Simulation summary

[optB88-vdW//r2SCAN+rVV10] amorphous Ta₂O₅ with 4.7×10¹⁴ OH/cm², reaction Ru(tmm)(CO)3 → Ru(tmm)(CO)2* + CO (Ru(tmm)(CO)3 = tricarbonyl(trimethylenemethane)ruthenium) at a full inhibitor layer of acetylacetone (enol) (bound by Hacac + OH* → C5H7O2* + H2O; 3.1 per nm²), cell footprint 1.27 nm² (remark: not checked against measurements; an unconfirmed saddle; one patch of a glass that a learned potential made; the slab has a lower form): transition-state energy (relative to the separated reactants) = 1.03 eV, activation barrier (from the adsorbed state) = 1.92 eV, shift of the transition-state energy by the inhibitor (inhibited less uninhibited surface, each at its best site) = 0.48 eV
[RPBE//r2SCAN+rVV10] TiN(111), with a full layer of O in the places of the next N, and H on one O in three, reaction O-H* + MoO2Cl2 → O-MoOCl2(OH)*, 0.93 nm² cell (remark: r2SCAN+rVV10 missed its lab check on barriers): transition-state energy (relative to the separated reactants) = 0.10 eV
[r2SCAN+rVV10] bare (110) face of tungsten, reaction MoCl5 → MoCl4* + Cl* at a full inhibitor layer of pyridine (bound by pyridine → C5H4N* + ½ H2; 4.7 per nm²), cell footprint 1.48 nm² (remark: not checked against measurements; the inhibitors move aside, over an unknown barrier; the top may be a constrained point on the way into the layer): transition-state energy (relative to the separated reactants) = -1.41 eV, shift of the transition-state energy by the inhibitor (inhibited less uninhibited surface, each at its best site) = 5.35 eV
[r2SCAN+rVV10] bare (111) face of copper, reaction Ru(tmm)(CO)3 → Ru(tmm)(CO)2* + CO* (Ru(tmm)(CO)3 = tricarbonyl(trimethylenemethane)ruthenium) at a full inhibitor layer of hexafluoroacetylacetone (enol) (bound by Hhfac → C5HO2F6* + ½ H2; 2.7 per nm²), cell footprint 1.48 nm² (remark: not checked against measurements; a higher saddle may lie on the way; from a constrained structure, not a true saddle; the inhibitors move aside, over an unknown barrier): transition-state energy (relative to the separated reactants) = 1.54 eV, activation barrier (from the adsorbed state) = 2.01 eV, shift of the transition-state energy by the inhibitor (inhibited less uninhibited surface, each at its best site) = 2.30 eV
[RPBE//r2SCAN+rVV10] unpassivated (010)-oriented NiSi (Pnma axes, with b the smallest lattice constant), reaction Ru(tmm)(CO)3 → Ru(tmm)(CO)2* + CO* (with further changes of bonds; Ru(tmm)(CO)3 = tricarbonyl(trimethylenemethane)ruthenium), cell footprint 1.13 nm² (remark: r2SCAN+rVV10 missed its lab check on barriers; the slab has a lower form): transition-state energy (relative to the separated reactants) = 0.89 eV
[r2SCAN+rVV10] amorphous SiO2 with 4.1 OH per nm², reaction O-[C3H9Si]* + Ru(EtCp)2 → O-Ru(EtCp)* + [C3H9Si]EtCp (Ru(EtCp)2 = bis(ethylcyclopentadienyl)ruthenium) at a full inhibitor layer of (dimethylamino)trimethylsilane (bound by SiMe3(NMe2) + H* → SiC3H9* + C2H7N; 2.8 per nm²), 1.45 nm² cell (remark: not checked against measurements; from a constrained structure, not a true saddle; one patch of a glass that a learned potential made; the slab has a lower form): transition-state energy (relative to the separated reactants) = 4.18 eV, activation barrier (from the adsorbed state) = 4.83 eV
[r2SCAN+rVV10] bare (0001) face of ruthenium, reaction [C4H7O]* + Ru(PhEt)(Et-chd) → [C4H7O]Ru(PhEt)* + Et-chd (Ru(PhEt)(Et-chd) = (1-ethyl-1,4-cyclohexadiene)(ethylbenzene)ruthenium) at a full inhibitor layer of butanal (bound by butanal → C4H7O* + ½ H2; 3.8 per nm²), less one molecule per cell,, cell footprint 1.57 nm² (remark: not checked against measurements; from a constrained structure, not a true saddle): transition-state energy (relative to the separated reactants) = 0.69 eV, activation barrier (from the adsorbed state) = 1.66 eV
[rev-vdW-DF2//r2SCAN+rVV10] (0001) face of beta-Si₃N₄ carrying 6.0 NH₂ and 6.0 NH groups per square nanometer, etch step (*N)2(*NH)Si(SH) + HF(g) + H2O(g) → (*N)2(*NH)SiF + H2O(g) + H2S(g) (HF replacing SH, with H2O as the proton's relay), computational cell spanning 1.50 nm² in the surface plane (remark: r2SCAN+rVV10 missed its lab check on barriers; a barrierless path may exist; a higher saddle may lie on the way): transition-state energy (relative to the separated reactants) = 0.54 eV, reverse barrier (from the adsorbed products) = 1.94 eV